Calculated properties

| Compound | Space group | System | Method | H atoms taken up per formula unit |
|---|---|---|---|---|
| LiCd₂InS₄ | P2/m | element: H | the filling of voids (a learned potential's choice of filling) | 2 |
| Ba₂IrO₄ | I4/mmm | element: H | the filling of voids (a learned potential's choice of filling) | 2 |